* Na₃Ba₃P₂Sb (P6̄2m, No. 189): r²SCAN density 4.023 g/cm³, mean distance to the nearest neighbour 3.201 Å, lattice constant a 8.116 Å, lattice constant c 4.809 Å, mean distance from the Ba site to its 7 nearest neighbours 3.450 Å
* A15 Mo₃Sn: r2SCAN-L density of states within about 0.4 eV of the Fermi level 0.611 states/eV per atom
* Hf₂WN₃ (Immm, No. 71): rev-vdW-DF2 density of states within about 0.2 eV of the Fermi level 0.333 states/eV per atom
* Cs₄SnPbSb₄ (I222, No. 23): PBEsol volume 47 Å³/atom
* LiZrRuSb (F4̄3m, No. 216): TASK hole mass (harmonic mean over directions) 0.617 m_e
* Cd₃Hg₃S₂Se₄ (P1, No. 1): optB88-vdW energy of mixing from Cd3SSe2 and Hg3SSe2 in the Cc structure 2.957 meV/atom
* In₄Al₂NSbAs₄ (Pm, No. 6), [100] axis strained uniaxially by +0.5%: PET-MAD-S 1.6 (machine-learned potential) volume 25 Å³/atom
* 3R-MoSe₂ (R3m, No. 160), -1.2% (0001) biaxial strain: r2SCAN+D3(BJ) lattice constant a 3.266 Å, lattice constant c 19.59 Å, density 6.989 g/cm³, mean distance to the nearest neighbour 2.518 Å, shortest distance from Mo to its first shell of neighbours 2.518 Å, longest distance from Mo to its first shell of neighbours 2.519 Å; vs observed: unstrained MoSe2 (3R, R3m): a = 3.292, c = 19.392 Å; unstrained MoSe2 (hexagonal, P63/mmc): density 6.9 g/cm³ (298 K)
* In₂Al₅As₄Sb₃ (R3m, No. 160): r2SCAN+SOC (remark: doubtful: it includes the strain energy of another functional's geometry) formation energy -0.4 eV/atom
* Zr₂NbIr (Ama2, No. 40): AM05 density of states within about 0.2 eV of the Fermi level 0.973 states/eV per atom
* Cs2SeI4 (I4/mmm), -2.4% biaxial strain in the (001) plane: r2SCAN+D3(BJ) calculated band gap 1.7 eV
* PbS2 (Fd-3m): DD-RSH-CAM calculated band gap 1.4 eV
* Y3Sc5O4 (C2): MACE-MPA-0 (machine-learned potential) bulk modulus 103 GPa
* SnS₂ (Pnnm, No. 58): r²SCAN volume 26 Å³/atom
* Ni₂AgGe (P4/mmm, No. 123): PBEsol elastic Debye temperature 286.1 K
* GaB₄As₅ (Cm, No. 8): PET-MAD-S 1.6 (machine-learned potential) elastic Debye temperature 561.2 K